Calculated properties

[HSE06 on r2SCAN geometries] amorphous InGaZnO4 (a-InGaZnO4), In atom (neighbours O at 2.05, 2.10, 2.13, 2.15 and 2.25 Å; nearest metal Ga at 3.04 Å; 4.07 Å from the defect) at an O vacancy (charge +1; the missing O was bonded to 1 In, 1 Ga and 1 Zn; nearest metals In at 1.9 Å, Zn at 2.1 Å, Ga at 2.3 Å, In at 3.0 Å and In at 3.4 Å) (remark: a learned potential made the glass; it may ionize in a larger cell; this form is never the stable one in HSE06): s-like net spin within the atom's PAW radius = 0.003 electrons, p spin population ρ_p inside the atom's PAW sphere = 0.001 electrons, d component of the site-projected spin magnetisation (PAW sphere) = 0.000 electrons